Compound	Case	Theory	Shortest nonbonded Mg···F distance between adsorbate Mg and surface F [Å]
MgCp2 adsorbed on Si(100)-(2×1), with one F on each dimer atom	not dissociated, surface concentration 0.85E14 cm-2	r2SCAN+rVV10	3.48